Simulation summary

[HISS] As3≡Ga• dangling bond near the HfO₂/GaAs(110) interface, 1.0 Å into the GaAs from interface 1, the upper (110) face of GaAs against HfO2, total charge 0, reaction: Ga• + H2 → Ga-H + H (remark: one path at one site in one model; the H2 is bound to the site; the released atom ends up bonded, not free; an end point may not be fully relaxed; not checked against measurements): E_a,fwd = 0.78 eV